We ran DD-PBE0 on HSE06 geometries on a N_O-H_i pair in monoclinic HfO2 (charge +1, spin 1/2, on the O site with 3 Hf at a mean 2.08 Å, about C1 symmetry, nucleus: Hf with 6 O at 2.05 to 2.24 Å and 1 N at 2.17 Å, 2.17 Å from the atom with the most spin) (remark: this charge is never the stable one; the isotropic part lacks core polarization) and found that its ¹⁷⁷Hf isotropic hyperfine parameter a_iso is -16.4 MHz and its axial part (A∥ − A_iso)/2 of the ¹⁷⁷Hf hyperfine tensor is 0.38 MHz.
We ran DD-PBE0 on HSE06 geometries on the point defect v_Hf in zircon-type HfSiO4 (charge -1, spin 1/2, about C1 symmetry, nucleus: Hf with 8 O at 2.09 to 2.28 Å, 4.23 Å from the atom with the most spin) (remark: this charge is never the stable one; the isotropic part lacks core polarization) and found that its ¹⁷⁷Hf isotropic hyperfine parameter a_iso is -1.17 MHz and its axial part (A∥ − A_iso)/2 of the ¹⁷⁷Hf hyperfine tensor is 0.12 MHz.
When Ge on Hf's site in HfZrO4 [Pc] (polar orthorhombic phase, Hf and Zr in alternate (001) planes, charge +1, spin 1/2, about C1 symmetry, nucleus: Hf with 7 O at 2.01 to 2.60 Å, 2.6 Å from the atom with the most spin) is calculated with HSE (remark: the isotropic part lacks core polarization), the ¹⁷⁷Hf isotropic hyperfine parameter a_iso is -7.01 MHz and the axial part (A∥ − A_iso)/2 of the ¹⁷⁷Hf hyperfine tensor is 0.31 MHz.